| Crystal | System | Theory | Remark | Core-level Ga 2p3/2 binding energy (from the vacuum level of the adsorbate-free surface, calibrated to one measured line) [eV] |
|---|---|---|---|---|
| amorphous InGaZnO4 with 6.9 OH per nm² | surface Ga atom (bonded to 4 O, and to F of the adsorbate; 1.8 Å below the adsorbate-free surface's top heavy atom) beside reacted NF3 (split into FNO (with O from the slab, with no bond to the surface), F (on Ga and Zn) and F (on Ga)), coverage 0.86 per nm² | PBEsol ΔSCF on r²SCAN+rVV10 geometries | its lab check passed, but had no case like this; one small patch, and a learned potential made the glass; the surface is metastable, as it has a lower form; its calibration, in a metal, may not carry over; other products may be lower | 1122.39 |